First-principles data

## Mg₂SiO₄ (magnesium orthosilicate) [P-3m1, #164]
r2SCAN + spin-orbit coupling results
valence-band spin-splitting energy: 0.00 meV
valence-band spin-splitting coefficient α: 0.00 eV Å
spin-orbit-induced spin splitting in the conduction band: 0.00 meV
coefficient α of the linear-in-k spin splitting in the conduction band: 0.00 eV Å

## Sr₄V₂O₉ [P-3c1, #165]
r2SCAN + spin-orbit coupling results
valence-band spin-splitting energy: 0.00 meV
valence-band spin-splitting coefficient α: 0.00 eV Å
spin-orbit-induced spin splitting in the conduction band: 0.00 meV
coefficient α of the linear-in-k spin splitting in the conduction band: 0.00 eV Å

## InAsSe₃ [C2/m, #12]
r2SCAN + spin-orbit coupling results
valence-band spin-splitting energy: 0.00 meV
valence-band spin-splitting coefficient α: 0.00 eV Å
spin-orbit-induced spin splitting in the conduction band: 0.00 meV
coefficient α of the linear-in-k spin splitting in the conduction band: 0.00 eV Å

## Cs₃AgSe [P2₁/m, #11]
r2SCAN + spin-orbit coupling results
valence-band spin-splitting energy: 0.00 meV
valence-band spin-splitting coefficient α: 0.00 eV Å
spin-orbit-induced spin splitting in the conduction band: 0.00 meV
coefficient α of the linear-in-k spin splitting in the conduction band: 0.00 eV Å

## C4H4N4O2 [Pccn]
r2SCAN + spin-orbit coupling results
valence-band spin-splitting energy: 0.00 meV
valence-band spin-splitting coefficient α: 0.00 eV Å
spin-orbit-induced spin splitting in the conduction band: 0.00 meV
coefficient α of the linear-in-k spin splitting in the conduction band: 0.00 eV Å

## RbLi₂(NH₂)₃ [Cmcm, #63]
r2SCAN + spin-orbit coupling results
valence-band spin-splitting energy: 0.00 meV
valence-band spin-splitting coefficient α: 0.00 eV Å
spin-orbit-induced spin splitting in the conduction band: 0.00 meV
coefficient α of the linear-in-k spin splitting in the conduction band: 0.00 eV Å

## MgCdIn₂Cl₆ [P4mm, #99]
r2SCAN + spin-orbit coupling results
valence-band spin-splitting energy: 0.00 meV
spin-orbit-induced spin splitting in the conduction band: 0.00 meV

## Ba2SrCaSb2O [Immm]
r2SCAN + spin-orbit coupling results
valence-band spin-splitting energy: 0.00 meV
valence-band spin-splitting coefficient α: 0.00 eV Å
spin-orbit-induced spin splitting in the conduction band: 0.00 meV
coefficient α of the linear-in-k spin splitting in the conduction band: 0.00 eV Å

## MgHgO₂ [R-3m, #166]
r2SCAN + spin-orbit coupling results
valence-band spin-splitting energy: 0.00 meV
valence-band spin-splitting coefficient α: 0.00 eV Å
spin-orbit-induced spin splitting in the conduction band: 0.00 meV
coefficient α of the linear-in-k spin splitting in the conduction band: 0.00 eV Å

## Cs2Ga2TeS3 [Cm]
r2SCAN + spin-orbit coupling results
valence-band spin-splitting energy: 0.00 meV
spin-orbit-induced spin splitting in the conduction band: 20 meV

## La2PH2I [P-3m1]
r2SCAN + spin-orbit coupling results
valence-band spin-splitting energy: 0.00 meV
valence-band spin-splitting coefficient α: 0.00 eV Å
spin-orbit-induced spin splitting in the conduction band: 0.00 meV
coefficient α of the linear-in-k spin splitting in the conduction band: 0.00 eV Å

## Lu6WO12 [R-3]
r2SCAN + spin-orbit coupling results
valence-band spin-splitting energy: 0.00 meV
valence-band spin-splitting coefficient α: 0.00 eV Å
spin-orbit-induced spin splitting in the conduction band: 0.00 meV
coefficient α of the linear-in-k spin splitting in the conduction band: 0.00 eV Å

## C₄H₁₆N₂O₈S₂Zn [C2/m, #12]
r2SCAN + spin-orbit coupling results
valence-band spin-splitting energy: 0.00 meV
valence-band spin-splitting coefficient α: 0.00 eV Å
spin-orbit-induced spin splitting in the conduction band: 0.00 meV
coefficient α of the linear-in-k spin splitting in the conduction band: 0.00 eV Å

## Ca₃PbPo₄ [Pmmm, #47]
r2SCAN + spin-orbit coupling results
valence-band spin-splitting energy: 0.00 meV
valence-band spin-splitting coefficient α: 0.00 eV Å
spin-orbit-induced spin splitting in the conduction band: 0.00 meV
coefficient α of the linear-in-k spin splitting in the conduction band: 0.00 eV Å

## K14In4O13 [P21/c]
r2SCAN + spin-orbit coupling results
valence-band spin-splitting energy: 0.00 meV
valence-band spin-splitting coefficient α: 0.00 eV Å
spin-orbit-induced spin splitting in the conduction band: 0.00 meV
coefficient α of the linear-in-k spin splitting in the conduction band: 0.00 eV Å

## Cd₃ZnBr₈ [R-3m, #166]
r2SCAN + spin-orbit coupling results
valence-band spin-splitting energy: 0.00 meV
valence-band spin-splitting coefficient α: 0.00 eV Å
spin-orbit-induced spin splitting in the conduction band: 0.00 meV
coefficient α of the linear-in-k spin splitting in the conduction band: 0.00 eV Å

## BeBr2 [Ibam]
r2SCAN + spin-orbit coupling results
valence-band spin-splitting energy: 0.00 meV
valence-band spin-splitting coefficient α: 0.00 eV Å
spin-orbit-induced spin splitting in the conduction band: 0.00 meV
coefficient α of the linear-in-k spin splitting in the conduction band: 0.00 eV Å

## Rb₂YScSe₄ [P2/m, #10]
r2SCAN + spin-orbit coupling results
valence-band spin-splitting energy: 0.00 meV
valence-band spin-splitting coefficient α: 0.00 eV Å
spin-orbit-induced spin splitting in the conduction band: 0.00 meV
coefficient α of the linear-in-k spin splitting in the conduction band: 0.00 eV Å

## LiTl₃S₂ [C2/m, #12]
r2SCAN + spin-orbit coupling results
valence-band spin-splitting energy: 0.00 meV
valence-band spin-splitting coefficient α: 0.00 eV Å
spin-orbit-induced spin splitting in the conduction band: 0.00 meV
coefficient α of the linear-in-k spin splitting in the conduction band: 0.00 eV Å

## Y7PBr12 [R-3]
r2SCAN + spin-orbit coupling results
valence-band spin-splitting energy: 0.00 meV
valence-band spin-splitting coefficient α: 0.00 eV Å
spin-orbit-induced spin splitting in the conduction band: 0.00 meV
coefficient α of the linear-in-k spin splitting in the conduction band: 0.00 eV Å

## RbBiF₄ [Pmmn, #59]
r2SCAN + spin-orbit coupling results
valence-band spin-splitting energy: 0.00 meV
valence-band spin-splitting coefficient α: 0.00 eV Å
spin-orbit-induced spin splitting in the conduction band: 0.00 meV
coefficient α of the linear-in-k spin splitting in the conduction band: 0.00 eV Å

## Sr₂SnS₃ [Immm, #71]
r2SCAN + spin-orbit coupling results
valence-band spin-splitting energy: 0.00 meV
valence-band spin-splitting coefficient α: 0.00 eV Å
spin-orbit-induced spin splitting in the conduction band: 0.00 meV
coefficient α of the linear-in-k spin splitting in the conduction band: 0.00 eV Å

## Cs2TlIF2 [P4/mmm]
r2SCAN + spin-orbit coupling results
valence-band spin-splitting energy: 0.00 meV
valence-band spin-splitting coefficient α: 0.00 eV Å
spin-orbit-induced spin splitting in the conduction band: 0.00 meV
coefficient α of the linear-in-k spin splitting in the conduction band: 0.00 eV Å

## K₄As₂O₇ [C2/c, #15]
r2SCAN + spin-orbit coupling results
valence-band spin-splitting energy: 0.00 meV
valence-band spin-splitting coefficient α: 0.00 eV Å
spin-orbit-induced spin splitting in the conduction band: 0.00 meV
coefficient α of the linear-in-k spin splitting in the conduction band: 0.00 eV Å

## AcGaO₃ [Pm-3m, #221]
r2SCAN + spin-orbit coupling results
valence-band spin-splitting energy: 0.00 meV
valence-band spin-splitting coefficient α: 0.00 eV Å
spin-orbit-induced spin splitting in the conduction band: 0.00 meV
coefficient α of the linear-in-k spin splitting in the conduction band: 0.00 eV Å

## Y₂SnCl₈ [C2/m, #12]
r2SCAN + spin-orbit coupling results
valence-band spin-splitting energy: 0.00 meV
valence-band spin-splitting coefficient α: 0.00 eV Å
spin-orbit-induced spin splitting in the conduction band: 0.00 meV
coefficient α of the linear-in-k spin splitting in the conduction band: 0.00 eV Å

## Tl₂CeCu₂Se₄ [C2/m, #12]
r2SCAN + spin-orbit coupling results
valence-band spin-splitting energy: 0.00 meV
valence-band spin-splitting coefficient α: 0.00 eV Å
spin-orbit-induced spin splitting in the conduction band: 0.00 meV
coefficient α of the linear-in-k spin splitting in the conduction band: 0.00 eV Å

## Ra(OH)Br·2H2O [P4/nmm]
r2SCAN + spin-orbit coupling results
valence-band spin-splitting energy: 0.00 meV
valence-band spin-splitting coefficient α: 0.00 eV Å
spin-orbit-induced spin splitting in the conduction band: 0.00 meV
coefficient α of the linear-in-k spin splitting in the conduction band: 0.00 eV Å

## LaYH₂Cl₄ [P-6m2, #187]
r2SCAN + spin-orbit coupling results
valence-band spin-splitting energy: 1 meV
spin-orbit-induced spin splitting in the conduction band: 0.00 meV

## GaSnON [Pca21]
r2SCAN + spin-orbit coupling results
valence-band spin-splitting energy: 0.00 meV
spin-orbit-induced spin splitting in the conduction band: 0.00 meV
coefficient α of the linear-in-k spin splitting in the conduction band: 0.15 eV Å

## In₂W₃O₁₂ (indium tungstate) [Pbcn, #60]
r2SCAN + spin-orbit coupling results
valence-band spin-splitting energy: 0.00 meV
valence-band spin-splitting coefficient α: 0.00 eV Å
spin-orbit-induced spin splitting in the conduction band: 0.00 meV
coefficient α of the linear-in-k spin splitting in the conduction band: 0.00 eV Å

## Sr₃SiCl₂ [Immm, #71]
r2SCAN + spin-orbit coupling results
valence-band spin-splitting energy: 0.00 meV
valence-band spin-splitting coefficient α: 0.00 eV Å
spin-orbit-induced spin splitting in the conduction band: 0.00 meV
coefficient α of the linear-in-k spin splitting in the conduction band: 0.00 eV Å